Within PBE, GeSi4 (C2/m) is found to have a shortest Si–X distance (X in the first shell) of 2.366 Å and a distance from Si to its farthest first-shell neighbor of 2.417 Å.
SiGe (Pm) was studied in PBE, where its shortest Si–X distance (X in the first shell) equals 2.370 Å and its distance from Si to its farthest first-shell neighbor equals 2.469 Å.
Within PBE, HfTi2SiO8 (C2/m) is found to have a shortest Si–X distance (X in the first shell) of 1.789 Å and a distance from Si to its farthest first-shell neighbor of 1.924 Å.
Co2GeSi (P21) was studied in PBEsol, where its shortest Si–X distance (X in the first shell) equals 2.305 Å and its distance from Si to its farthest first-shell neighbor equals 2.804 Å.